Simulation summary

[B3LYP-D4/C-PCM] fourth TS on the aqueous pathway for H3PO4-induced Si–O bond cleavage in the SiF3–OSi(OH)3 cluster representing SiO2, 6 further explicit waters, etchant at 1 mol/L, associative path; at this point: Si-O breaks and H transfer: length of the Si–O bond to the leaving group = 2.850 Å, absolute value of the imaginary frequency = 44 1/cm
[DD-r2SCAN] baddeleyite (zirconium dioxide), N_{i} center, spin-polarized, total moment 0 μB at charge state +3 and 1 μB at charge state +2 (remark: such values missed their lab check): relaxation energy in charge state +3, from the equilibrium geometry of charge state +2 = 1.31 eV, mean number of phonons emitted (Huang–Rhys factor) on relaxing in charge state +3 from the charge +2 geometry = 25, effective phonon frequency ħΩ for charge state +3 in the +3/+2 configuration coordinate diagram = 48 meV, relaxation energy in charge state +2, from the equilibrium geometry of charge state +3 = 1.41 eV, mean number of phonons emitted (Huang–Rhys factor) on relaxing in charge state +2 from the charge +3 geometry = 28, effective phonon frequency ħΩ for charge state +2 in the +3/+2 configuration coordinate diagram = 47 meV
[r2SCAN on r2SCAN+rVV10 geometries] amorphous SiBCN containing 8 atomic percent hydrogen (modeled as Si28B24N54C8H10), reaction B-N + CH3OH → B-OCH3 + H-N of one molecule with one B-N bond, at one 1.45 Å bond chosen for a low-lying TS, where the attacked B has 3 N neighbors and the leaving N has 1 H and 2 B, at 104° and 118° to the bond (remark: barely checked against measurements; the glass is a bond-switching model; this glass's gap and easiest reactions may be those of defects; probably about 0.2 eV too low, to judge by coupled cluster on molecules; next to no barrier is left with zero-point energy; the attacked bond doesn't fully break): reaction barrier measured from the molecule's most stable state beside the bond = 0.06 eV
[r²SCAN] a-InGaO (In:Ga = 1:1), O atom (bonded to 1 In and 2 Ga; to 2 In and 2 Ga without the defect; 3.87 Å from the defect) at an O vacancy holding two H (charge +2; as one H on metal and a hydroxyl; the missing O was bonded to 3 In and 1 Ga; nearest metals In at 2.0 Å, In at 2.2 Å, Ga at 2.4 Å, In at 2.8 Å and In at 3.8 Å) (remark: such values missed their lab check; a learned potential made the glass): electric quadrupole coupling constant C_Q of the O-17 nucleus = 5.32 MHz, electric field gradient asymmetry parameter = 0.59
[RPBE on rescaled r2SCAN geometries] tantalum arsenide (space group #109), isolated 1.17 nm thick (001) slab, asymmetric slab of 8 atomic layers, ordered N adlayer (8.4 atoms/nm²) on the Ta-terminated top surface, 300 K, transport along the higher-conductivity in-plane <100> direction (remark: not checked against measurements): ballistic conductance per unit width G/W = 5.54 G₀/nm, ballistic conductance per unit cross-sectional area = 0.363 ×10¹⁵ S/m², area-normalized ballistic conductance relative to bulk = 8.96, bulk-normalized conductivity (CRTA, same τ as bulk) = 6.49
[r2SCAN+rVV10//rev-vdW-DF2] solid Zr(C5Me5)2H2, molecular crystal, space group P21212, 8 formula units per primitive cell (remark: the same calculation in rev-vdW-DF2 missed its lab check on differences between like compounds): static sublimation energy without vibrational contributions = 127.0 kJ mol⁻¹, sublimation enthalpy at 298 K from the static energy with a −2RT correction = 122.1 kJ mol⁻¹
[transition-state theory on rev-vdW-DF2 with r2SCAN+rVV10's prefactor] a single Na adatom on Si(111), with one H on each top Si atom (remark: the same calculation in r2SCAN+rVV10 missed its lab check on barriers; only a scale, as the barrier is under 3 kT): single-path hopping rate in the most favourable direction at 400 °C = 2e+11 s⁻¹
[r²SCAN] a-GaZnO (Ga:Zn = 2:1), O atom (bonded to 2 Ga and 1 Zn; 2.72 Å from the defect) at an O vacancy holding one H (charge -1; as H on metal; the missing O was bonded to 2 Ga and 2 Zn; nearest metals Ga at 1.8 Å, Zn at 2.1 Å, Zn at 2.1 Å, Ga at 2.4 Å and Ga at 3.3 Å) (remark: not checked against measurements; a learned potential made the glass; metals trap two of the electrons; includes a lasting rearrangement of the glass; without the cell's charged background, about 0.2 eV higher per unit of positive charge; with the core hole its sign may differ): initial-state O 1s core-level binding energy shift relative to the O average in the defect-free film = 0.37 eV, initial-state contribution to the O 1s binding energy shift, referenced to the same atom with no defect present = -0.10 eV